Calculated properties

ordered GaAs₀.₆Sb₀.₄ (R3m), (0001) biaxial strain, ε = -1%
functional: DFT-PBE
out-of-plane strain normal to (0001): 0.452 %

ordered Hf₀.₅Zr₀.₅S₂ (P-4m2)
functional: PET-OMat-S+D3(BJ) (machine-learned potential)
atomic volume: 20 Å³ per atom